Calculations on a (100)-oriented KInSe surface (Cmcm, no. 63) (12.1 Å film) with optB88-vdW (remark: doubtful: it includes the strain energy of another functional's geometry) yield a surface energy of 0.62 J/m².
With r2SCAN+SOC, we obtain for a (100)-oriented MgPt₅Pd₂ surface (I4/mmm, no. 139) (3.9 Å film) a work function of 5.08 eV.
Calculations on La_{Sr} in Na₂SrO₂ (P-3m1, no. 164) (1 in 6) with WC (remark: doubtful) yield a net spin moment of the cell of 0.015 μB and a largest spin moment on one atom of 0.001 μB.
Calculations on P_{Te} in La₅InTe₄ (I4/m, no. 87) (1 in 16) with LDA (remark: doubtful: it includes the strain energy of another functional's geometry) yield a substitution energy of 0.09 eV.
Calculations on neutral Mg_{La} in Ca₂Mg₃La (P4/mmm, no. 123) (72-atom cell) with PBEsol yield a density of states within about 0.4 eV of the Fermi level of 0.921 states/eV per atom.
Calculations on La₅CS₄ (I4/m, no. 87) with MACE-MPA-0 (machine-learned potential) yield a volume of 24.7 Å³ per atom.
With LDA, we obtain for the (100) surface of SrScIn (P4/nmm) (9.8 Å film) an ionization energy of 2.64 eV.
Calculations on a (10-10)-oriented Sc₄Ni₂ZnGa surface (R-3m, no. 166) (3.9 Å film) with HSEsol (remark: doubtful: it includes the strain energy of another functional's geometry) yield a surface energy of 1.57 J/m².
Calculations on Li₂PbGeSe₄ (I-42m, no. 121) with HSE06 yield a formation energy of -0.82 eV per atom.
Calculations on IrNi₅ (Amm2, no. 38) with r2SCAN yield a density of states within about 0.2 eV of the Fermi level of 1.313 states/eV per atom, a spin polarisation near the Fermi level of -67.47 % and a largest spin moment on one atom of 0.898 μB.
With WC, we obtain for a (110)-oriented SrCaHgAs₂ surface (Cmc2₁, no. 36) (12.7 Å film) an electron affinity of 2.56 eV.
Calculations on La_{Sc} in Sc₂C (P-3m1, no. 164) (1 in 18) with vdW-DF2 yield a substitution energy of 0.97 eV.
With r2SCAN+D3(BJ)-ATM, we obtain for a nanosheet of Sn₄PtS₈Se₂ (Cm, no. 8) (2 layers) a cleavage energy of 0.24 J/m².
With r2SCAN, we obtain for Mg₂PdBi (P4/mmm, no. 123) a volume of 21.0 Å³ per atom.
Calculations on WCoPt (Imm2, no. 44) with LDA (remark: doubtful: it includes the strain energy of another functional's geometry) yield a formation energy of -0.20 eV per atom.
With HSE06, we obtain for a (100)-oriented Co₂PtNi surface (I4/mmm, no. 139) (3.6 Å film) (remark: doubtful: the cells may be in different spin or electronic states, so their differences needn't come from the stated change) a magnetic moment of 1.40 μB per atom.
Calculations on Ga₁₂Te₃Se₃S₄ (P2/m, no. 10) with PBEsol yield a mean distance from Se to its 6 nearest neighbours of 2.755 Å and a mean distance from Te to its 6 nearest neighbours of 2.814 Å.
With r2SCAN, we obtain for a (100)-oriented TiCo₂NiSi₂ surface (Pmn2₁, no. 31) (5.4 Å film) a work function of 4.60 eV.
With HSE06, we obtain for La₄Cu₈As₅P (C2, no. 5) (remark: doubtful: it includes the strain energy of another functional's geometry) a formation energy of -0.74 eV per atom.
With HSE06, we obtain for a neutral Y-on-Nb antisite in YNbAsO (P4/nmm) (32-atom cell, from the pure elements) (remark: doubtful: it includes the strain energy of another functional's geometry) a formation energy of 0.65 eV.
With SCAN+rVV10, we obtain for Ga substituting for Ni in L12 PtNi3 (Pm-3m) (1 in 24) a density of states within about 0.4 eV of the Fermi level of 1.055 states/eV per atom, a spin polarisation near the Fermi level of -68.56 %, a net spin moment of the cell of 21.7 μB and a largest spin moment on one atom of 0.937 μB.
Calculations on MgAs2O6 (P-31m) with SevenNet-l3i5 (machine-learned potential) yield a shear modulus (Hill average) of 70.87 GPa, a Young's modulus (Hill average) of 180.4 GPa, an elastic constant C11 of 309.0 GPa, an elastic constant C12 of 126.7 GPa, an elastic constant C13 of 54.00 GPa and an elastic constant C33 of 177.7 GPa.
Calculations on AsOF (Pna2₁, no. 33) with HSE06+D3(BJ) yield a calculated widest gap near the Fermi level of 5.437 eV and a calculated gap between filled and empty levels of 5.437 eV.
With r2SCAN, we obtain for neutral Ga_{Ge} in Sr₄Ga₃Ge (Pmm2, no. 25) (32-atom cell) a largest shift of a host atom of 0.046 Å.
Calculations on the (110) surface of PrCrO4 (I41/amd) (5.1 Å film) with PBEsol+SOC yield a work function of 4.67 eV.
With BLYP, we obtain for Li_{Cu} in Y₂CuTe (P2₁/m, no. 11) (1 in 8) (remark: doubtful: it includes the strain energy of another functional's geometry) a substitution energy of 0.74 eV.
With PBEsol, we obtain for vanadium at the palladium position in kotulskite (PdTe) (P6₃/mmc, no. 194) (1 in 16) a density of states within about 0.4 eV of the Fermi level of 0.568 states/eV per atom, a spin polarisation near the Fermi level of 7.21 %, a net spin moment of the cell of 2.196 μB and a largest spin moment on one atom of 1.877 μB.
With r2SCAN+rVV10, we obtain for the (010) surface of Sn2SiGe2 (C2/m) (3.8 Å film) a work function of 4.67 eV.
With r2SCAN, we obtain for BeTlCl₃ (C2/m, no. 12) a volume of 25.2 Å³ per atom.
Calculations on neutral V_{O} (site 1 of 3) in LaTeO₄F (C2/m, no. 12) (28-atom cell) with PBEsol yield a calculated widest gap near the Fermi level of 2.507 eV and a calculated gap between filled and empty levels of 2.507 eV.
Calculations on the (001) surface of VP4 (C2/m) (19.5 Å film) with r2SCAN-L yield a work function of 5.32 eV.
With SevenNet-l3i5 (machine-learned potential), we obtain for Fe₅Pt₃PdNi (P4mm, no. 99) a lowest optical phonon at the zone centre (negative if imaginary) of 23.88 cm⁻¹.